First-principles data

compound & space group & method & rigidity modulus [GPa] & Young modulus [GPa] & negative ratio of transverse to axial strain & calculated density [g/cc] & bulk modulus under hydrostatic loading [GPa] & universal anisotropic index \\
\hline
Cu$_2$In$_2$Sn & C2/c & r²SCAN & 28.1 & 74.5 & 0.32 & 7.83 & 69.3 & 0.78 \\